Calculated properties

Calculations on v$_\text{Ta}^{×}$ in Li$_{3}$TaO$_{4}$ in #31 (32-atom cell) with PBEsol yield a net spin magnetization integrated over the cell of 1 Bohr magnetons and a largest on-site spin moment of 0.324 Bohr magnetons.
With PBE+D3(BJ), we obtain for Sn$_\text{Ga}$ (site 2 of 4) in InGaSe$_{2}$ in #156 (8.33% Sn) (remark: doubtful) a net spin magnetization integrated over the cell of 0.251 Bohr magnetons and a largest on-site spin moment of 0.044 Bohr magnetons.
Calculations on a neutral As vacancy (site 4 of 5) in In6PAs5 in P3m1 (36-atom cell) with HSE06 (remark: doubtful) yield a net spin magnetization integrated over the cell of 0.995 Bohr magnetons.
With PBE, we obtain for Pb substituting for Ga (site 3 of 3) in In2Ga3P5 in Cm (11.1% Pb) (remark: doubtful) a net spin magnetization integrated over the cell of 0.228 Bohr magnetons and a largest on-site spin moment of 0.024 Bohr magnetons.